At the DFT-r2SCAN level, Zr3C2N (I4/mmm) shows a states at the Fermi level per eV per atom of its element (Zr 4d) of 0.27, a states at the Fermi level per eV per atom of its element (C 2p) of 0.13 and a states at the Fermi level per eV per atom of its element (N 2p) of 0.10.
At the r²SCAN with spin–orbit coupling level, triclinic C14H10N2O4PtS4 (P-1) shows a valence spin splitting of 0.00 meV, a valence spin splitting coefficient α of 0.00 eV Å, a conduction spin splitting of 0.00 meV and a conduction spin splitting coefficient α of 0.00 eV Å.
According to DFT-r2SCAN, rhombohedral Sr6CaHf(BO3)6 (R-3) has a bulk over shear modulus of 1.62, a longitudinal sound speed of 5.32 km/s, a transverse sound speed of 3.10 km/s, a mean sound speed of 3.43 km/s, a Debye temperature of 438 K and a minimum lattice thermal conductivity of 1.2 W/(m K).
According to r²SCAN shifted to the HSE06 gap, orthorhombic NaSrMg2F7 (Imma) has a refractive index at long wavelengths of 1.39, an electronic permittivity of 1.93, a refractive index at 589 nm of 1.40, a birefringence at long wavelengths of 0.002, a birefringence at 589 nm of 0.002 and a Abbe number of 110.